Calculated properties

At the ωB97M-V//r2SCAN+rVV10 level, the reaction Sn* + 2 In(CH3)3(g) → [2 In in Sn's place, with 2 CH3 adsorbed]* + Sn(CH3)4(g) at a top Sn atom (originally bonded to 5 O) on adsorbate-free rutile-type SnO₂(110) (1.29 nm² cell) (remark: not checked against measurements; a state may be metastable; sensitive to the slab's thickness) shows a conversion-step reaction energy (negative = exothermic) of -4.47 eV.